Computed values

HSE06 run on Al5As3NP [#160] finished: calculated band gap Eg = 0.58 eV